low-density amorphous InGaZnO₄ (5.53 g/cm³), O atom (bonded to 2 In and 1 Zn; 2.87 Å from the defect) at an O vacancy holding one H (charge +1; as H on metal; the missing O was bonded to 2 In and 1 Zn; nearest metals In at 2.1 Å, In at 2.1 Å, Zn at 2.7 Å, Zn at 3.6 Å and Zn at 3.6 Å) by r²SCAN (remark: such values missed their lab check; a learned potential made the glass) => ¹⁷O quadrupole coupling C_Q (eQV_zz/h) 4.16 MHz, asymmetry parameter of the nuclear quadrupole interaction 0.76